First-principles data

Task: estimate the BLYP result for hexagonal CaMgSbH [P-6m2, hexagonal] (remark: doubtful: it includes the strain energy of another functional's geometry).
Answer: E_f -0.58 eV per atom